DFT results

| Formula | System | Theory | Remark | Result |
|---|---|---|---|---|
| clean TiN(100) surface | reaction [C2H6N]* + Ru(acac)2(CO)2 → [C2H6N]Ru(acac)2(CO)* + CO (Ru(acac)2(CO)2 = bis(acetylacetonato)dicarbonylruthenium) at a full inhibitor layer of bis(dimethylamino)dimethylsilane (bound by SiMe2(NMe2)2 → SiC4H12N* + C2H6N*; 1.1 per nm²), 1.78 nm² periodic slab model | r2SCAN+rVV10 | not checked against measurements | ΔE, separated reactants → separated products 1.21 eV |
| OH-terminated monoclinic HfO2(-111) (2.3 terminal and 2.3 bridging OH nm⁻²) | reaction Ru(dmbd)(CO)3 → Ru(dmbd)(CO)2* + CO (Ru(dmbd)(CO)3 = tricarbonyl(2,3-dimethylbutadiene)ruthenium), 1.31 nm² periodic slab model | optB88-vdW//r2SCAN+rVV10 | not checked against measurements | reaction energy from the separated reactants to the adsorbed products -0.44 eV; ΔE, separated reactants → separated products 0.20 eV; product desorption energy 0.64 eV |
| OH-terminated a-MoO3 (4.1 OH/nm²) as a model for molybdenum native oxide | reaction Hf(NMe2)4 → Hf(NMe2)3* + NMe2* (Hf(NMe2)4 = tetrakis(dimethylamido)hafnium) at a full inhibitor layer of bis(dimethylamino)dimethylsilane (bound by SiMe2(NMe2)2 + H* → SiC4H12N* + C2H7N; 2.0 per nm²), less one molecule per cell,, 1.46 nm² periodic slab model | HSE06-D3(BJ)//r2SCAN+rVV10 | not checked against measurements; in the adsorbed product the ligand only bridges to the surface; its electronic state is in doubt; one patch of a glass that a learned potential made | reaction energy from the separated reactants to the adsorbed products -1.29 eV |
| amorphous SiO2 surface with an OH density of 4.1 nm⁻² | reaction O-H* + Ru(EtCp)2 → O-Ru(EtCp)* + EtCpH (Ru(EtCp)2 = bis(ethylcyclopentadienyl)ruthenium) at a full inhibitor layer of (dimethylamino)dimethyl(3,3,3-trifluoropropyl)silane (bound by SiMe2(C2H4CF3)(NMe2) + H* → SiC5H10F3* + C2H7N; 2.1 per nm²), less one molecule per cell,, 1.45 nm² periodic slab model | rev-vdW-DF2//r2SCAN+rVV10 | not checked against measurements; one patch of a glass that a learned potential made; the slab has a lower form | reaction energy from the separated reactants to the adsorbed products 0.39 eV; ΔE, separated reactants → separated products 1.77 eV |
| clean (0001) surface of ruthenium | reaction [C6H5N]H* + Ru(acac)3 → [C6H5N]Ru(acac)2* + Hacac (Ru(acac)3 = tris(acetylacetonato)ruthenium) at a full inhibitor layer of aniline (bound by aniline → C6H6N* + ½ H2; 1.9 per nm²), 1.57 nm² periodic slab model | optB88-vdW//r2SCAN+rVV10 | not checked against measurements | reaction energy from the separated reactants to the adsorbed products -0.90 eV; ΔE, separated reactants → separated products -0.77 eV |
| clean (110) surface of tungsten | reaction HfCp(NMe2)3 → C11H22HfN3* + H* (by C-H scission; HfCp(NMe2)3 = (cyclopentadienyl)tris(dimethylamido)hafnium) at a full inhibitor layer of aniline (bound by aniline → C6H6N* + ½ H2; 2.7 per nm²), 1.48 nm² periodic slab model | rev-vdW-DF2//r2SCAN+rVV10 | not checked against measurements; a product has no bond to the surface, and might desorb | reaction energy from the separated reactants to the adsorbed products 0.05 eV |
| clean (110) surface of molybdenum | reaction MoO2Cl2 → MoOCl2* + O* at a full inhibitor layer of butanethiol (bound by BuSH → C4H9S* + ½ H2; 5.9 per nm²), less one molecule per cell,, 1.54 nm² periodic slab model | rev-vdW-DF2//r2SCAN+rVV10 | not checked against measurements | reaction energy from the separated reactants to the adsorbed products -3.66 eV |
| clean (111) surface of copper | reaction C8H18O3P* + H2 → OctPO3H2 + H* at a full inhibitor layer of octylphosphonic acid (bound by OctPO3H2 → PC8H18O3* + ½ H2; 5.4 per nm²), 1.48 nm² periodic slab model | RPBE//r2SCAN+rVV10 | r2SCAN+rVV10 missed its lab check on layers' densities and losses | reaction energy from the separated reactants to the adsorbed products 0.48 eV |
| disordered RuO2 layer on Ru(0001), with 3.8 OH per nm² (a model of ruthenium's native oxide) | reaction Ru(tmm)(CO)3 → Ru(tmm)(CO)2* + CO (Ru(tmm)(CO)3 = tricarbonyl(trimethylenemethane)ruthenium) at a full inhibitor layer of pyridine (bound by pyridine → pyridine*; 1.9 per nm²), less one molecule per cell,, 1.57 nm² cell | r2SCAN+rVV10 | not checked against measurements; one patch of a glass that a learned potential made | ΔE, separated reactants → separated products 0.28 eV |
| clean NiSi(010) (Pnma setting, b the shortest axis) | reaction RuCp2 → C10H9Ru* + H* (by C-H scission; RuCp2 = bis(cyclopentadienyl)ruthenium), 1.13 nm² periodic slab model | optB88-vdW//r2SCAN+rVV10 | not checked against measurements; the slab has a lower form | reaction energy from the separated reactants to the adsorbed products -1.41 eV |
| hydroxylated m-ZrO2(-111) with 4.5 × 10¹⁴ bridging OH/cm² | reaction O-H* + Ru(cymene)(chd) → O-Ru(cymene)(chd·H)* (Ru(cymene)(chd) = (1,3-cyclohexadiene)(p-cymene)ruthenium), 1.33 nm² periodic slab model | ωB97M-V//r2SCAN+rVV10 | not checked against measurements | reaction energy from the separated reactants to the adsorbed products -0.29 eV |
| (110)-oriented silicon terminated with one hydrogen per topmost surface atom | reaction Si-H* + GeCl4 → Si-Cl* + GeHCl3, 1.25 nm² periodic slab model | ωB97M-V//r2SCAN+rVV10 | not checked against measurements | reaction energy from the separated reactants to the adsorbed products -0.81 eV; ΔE, separated reactants → separated products -0.43 eV; product desorption energy 0.38 eV |
| Si0.5Ge0.5(100) terminated with OH on the Si atom and H on the Ge atom of every dimer, on alternate sides of the row | reaction O-H* + MoO2Cl2 → O-MoOCl2(OH)*, 1.22 nm² periodic slab model | rev-vdW-DF2//r2SCAN+rVV10 | not checked against measurements; one random arrangement of the alloy | reaction energy from the separated reactants to the adsorbed products -0.84 eV |
| a-Al2O3 (F coverage: 7.2 nm⁻²) | reaction F* + MoCl5 → Cl* + MoFCl4 at a full inhibitor layer of aniline (bound by aniline → aniline*; 0.9 per nm²), 1.11 nm² periodic slab model | HSE06-D3(BJ)//r2SCAN+rVV10 | not checked against measurements; one patch of a glass that a learned potential made; the slab has a lower form | ΔE, separated reactants → separated products 0.09 eV |
| rutile SnO2(110) bearing 4.7 on-top (terminal) OH and 4.7 bridging OH per square nanometre | reaction O-H* + Ru(EtCp)2 → O-Ru(EtCp)* + EtCpH (Ru(EtCp)2 = bis(ethylcyclopentadienyl)ruthenium), 1.29 nm² periodic slab model | optB88-vdW//r2SCAN+rVV10 | not checked against measurements; sensitive to the slab's thickness | ΔE, separated reactants → separated products 0.89 eV |